Computed values

crystal & symmetry & case & functional & cleavage energy [J/m^2] \\
\hline
TiMoSe$_4$ & Cm & two-dimensional structure, 4 ML & r²SCAN+D3(BJ) & 0.49 \\